* orthorhombic Mn2P4O13 (C2221, orthorhombic): r²SCAN+U average Bader charge of Mn 1.99 e, average Bader charge of P 3.90 e, average Bader charge of O -1.51 e
* orthorhombic Cs7Au5H2 (Immm, orthorhombic): r2SCAN meta-GGA real relative permittivity (n² − k²) at 633 nm 2.1, imaginary part of the dielectric function at 633 nm 1.3
* orthorhombic PdCu5Zn2 (Pbam, orthorhombic): r2SCAN meta-GGA absorption cross section per particle volume (C_abs/V) for a small sphere immersed in water, 400 to 700 nm 25 μm²/μm³, absorption cross section per particle volume (C_abs/V) for a small sphere immersed in water, 700 to 1350 nm 2.4 μm²/μm³
* orthorhombic Ba5SiSb2 (Pnma, orthorhombic): r²SCAN+rVV10 conduction-band effective mass 0.84 m0